Calculated properties

Calculations on rhombohedral BaCdO8S2 [R-3] (fixed BaMgS2O8 cell) with r2SCAN+D4 yield a static dielectric constant of 7.3.